DFT results

formula; symmetry; case; theory; formation energy E_f [eV]
tetragonal Ba₈Sb₄OH₂; I4/mmm; neutral V_Ba (next to 4 H), 30-atom supercell, elemental reference states; DFT (r2SCAN); 3.79